First-principles data

In₅AgSr₂ [No. 63] | r2SCAN | width of hyperbolic range: 0.00 eV | mean interband ε2 from 800 to 2500 nm: 41